DFT results

Task: estimate the DFT-r2SCAN result for Ba2Ca3Si4 (space group C2/m).
Answer: total magnetic moment per atom 0.06 Bohr magnetons per atom